Computed values

Within TASK, V_N near the interface of SiO2 and Si3N4, with SiO2 on top (5.0 Å deep in the a-Si3N4 layer measured from interface 2, bonded to 3 Si) (remark: one site in one model; the glass itself may hold the carrier; the same calculation in HSE06 missed its lab check) is found to have a defect level (+1/-1) above EV of a-Si3N4 of 0.94 eV.